Simulation summary

1. GeN (Pnnm): WC B_0 69 GPa
2. CaIn2SiO6 (Cc), -3.6% (001) biaxial strain, out-of-plane dimension fixed: DFT-PBEsol elastic strain energy 24.57 meV per atom, average in-plane normal stress (+ tensile, − compressive) -8.854 GPa
3. MgZn2Cl6 (C2/m), (001) biaxial strain, ε = -0.75%: DFT-r2SCAN theoretical energy gap 5.13 eV
4. Al4CO4 (Cmc2_1), +1.5% uniaxial deformation along [001]: DFT-r2SCAN average electron effective mass 0.39 mₑ